DFT results

| Compound | Space group | Case | Functional | Remark | Result | experiment |
|---|---|---|---|---|---|---|
| Co5Pd3 | C2/m | - | vdW-DF-cx | doubtful: it includes the strain energy of another functional's geometry | formation energy per atom 0.11 eV per atom | - |
| Ga6SbAs5 | P3m1 | - | WC | - | theoretical band gap E_g 0.00 eV | - |
| ZnSiPAs | R3m | - | PET-MAD-S 1.6 (machine-learned potential) | - | formation energy per atom -0.18 eV per atom | - |
| Mo3SSe3Te2 | - | sheet, +0.5% biaxial strain in its plane | DFT-PBEsol | doubtful | VBM depth below vacuum 5.30 eV | - |
| Ge3Si3N8 | P31c | (0001)-plane biaxial strain: +2% | GLLB-SC | - | harmonic mean of the directional hole effective masses 1.556 m0 | - |
| Si5Ge4Sn | R3m | (0001)-plane biaxial strain: +1.6% | PET-OMAD-S (machine-learned potential) | - | cell volume per atom 22.9 Å³ per atom | - |
| cubic tetranickel nitride | - | - | DFT-r2SCAN | doubtful: it includes the strain energy of another functional's geometry | formation energy per atom 0.07 eV per atom | - |
| SiGe | P3m1 | - | PET-MAD-S 1.6 (machine-learned potential) | - | formation energy per atom 0.01 eV per atom | - |
| SnGe | C2/m | (001)-plane biaxial strain: +1.5% | PET-OMAD-S (machine-learned potential) | - | cell volume per atom 22.9 Å³ per atom | - |
| Cu2GaAlO4 | P-3m1 | - | SevenNet-0+D3(BJ) (machine-learned potential) | - | bulk elastic modulus 173 GPa | - |
| Mg3SSe2 | P3m1 | -1.5% uniaxial deformation along [11-20], cell otherwise fixed | SevenNet-l3i5 (machine-learned potential) | - | elastic strain energy 1.373 meV per atom; axial stress under uniaxial loading (tensile positive) -1.143 GPa | - |
| LaYGa2O6 | P4/mmm | - | DFT-r2SCAN | - | single-crystal elastic constant C33 357.9 GPa; single-crystal elastic constant C44 112.5 GPa; Poisson's ratio (Hill) 0.265; longitudinal sound velocity v_l (polycrystalline) 7.226 km s⁻¹; polycrystalline shear wave velocity 4.085 km s⁻¹; Debye temperature derived from elastic moduli 603.0 K | - |
| Pb2Si6CGe7 | P3m1 | - | vdW-DF-cx | - | DOS within ~0.4 eV of E_F 0.210 states/eV per atom | - |
| Ge3Si | R3m | (0001)-plane biaxial strain: -1.5% | PET-OMat-S (machine-learned potential) | - | cell volume per atom 22.3 Å³ per atom | - |
| SnS2 (tin disulfide) | - | ultrathin sheet | DFT-PBE | - | a-axis length 3.699 Å; mean NN distance 2.598 Å; vertical height h between the lowest and highest atoms 2.959 Å; shortest S–X distance (X in the first shell) 2.598 Å; longest S–neighbour distance in the first coordination sphere 2.598 Å | - |
| CaSrHf2O6 | P4/mmm | external pressure of 12 GPa | DFT-PBE | - | cell volume per atom 13.0 Å³ per atom | - |
| Ba2SnTiO6 | Fm-3m | - | PET-OMat-S+D3(BJ) (machine-learned potential) | - | cell volume per atom 13.6 Å³ per atom | - |
| Nb3Cr2N5 | C2/m | under biaxial strain of +3.6% in the (100) plane, other dimensions fixed | DFT-PBE | - | DOS within ~0.2 eV of E_F 0.534 states/eV per atom; degree of spin polarisation around E_F 23.07 %; maximum spin magnetic moment on a single atom 2.357 μB; elastic strain energy 47.67 meV per atom; direction-averaged in-plane stress σ_ip (positive for tension) 18.73 GPa | - |
| SrCaTi2O6 | I-42m | - | DFT-PBEsol | - | theoretical band gap E_g 2.24 eV | - |
| C | R-3m | started as R-3m (form 2) | DFT (LDA) | - | theoretical band gap E_g 0.00 eV | C (diamond, Fd-3m): band gap = 5.45 eV |
| PtNiGe2 | P21/m | (001)-plane biaxial strain: +0.5% | PET-OMat-S (machine-learned potential) | - | cell volume per atom 15.4 Å³ per atom | - |
| Al3Ga2N3As2 | Cm | - | PET-OMat-S (machine-learned potential) | - | min. optical phonon freq. at Γ (imag. as negative) 35.90 cm⁻¹ | - |
| Sc2TaNbN4 | P3m1 | P3m1-ordered, unlike-pair fraction 30% | PET-OMAD-S (machine-learned potential) | - | formation energy per atom -1.79 eV per atom | - |
| LaBiAl2O6 | P42/mcm | - | r2SCAN0 | doubtful: it includes the strain energy of another functional's geometry | energy difference ΔE with respect to the I-42m ordered configuration 4.551 meV per atom | - |
| GdCo2Ge | Pnma | - | PBE+U | - | theoretical E_CBM − E_VBM over the mesh k-points only (may exceed the true E_g, taken as 0 if below 0.1 eV) 0.00 eV | - |
| Ga2AsI | P3m1 | at the lattice parameters of Ga2PI | rVV10 | - | mean NN distance 2.670 Å; average distance from the As site to its 3 nearest neighbors 2.442 Å | - |
| CoNi7Si4 | P-3m1 | external pressure of 20 GPa | MACE-MPA-0 (machine-learned potential) | - | cell volume per atom 10.1 Å³ per atom | - |
| FePtPdNi | Pmmm | -1% uniaxial deformation along [010] | MACE-MPA-0 (machine-learned potential) | - | cell volume per atom 13.7 Å³ per atom | - |
| KZnLaH6 | P3m1 | - | DFT-PBEsol | without LO-TO splitting | ω_max(Γ) 1306 cm⁻¹ | - |
| HfSiC2 | P63mc | - | DFT-PBEsol | - | formation energy per atom -0.06 eV per atom | - |
| Co3RuSi8 | Pmmm | - | PET-OMat-S (machine-learned potential) | - | bulk elastic modulus 165 GPa | - |
| RbHg2BO3F2 | R32 | - | mBJ | - | CBM effective mass 0.77 m0 | - |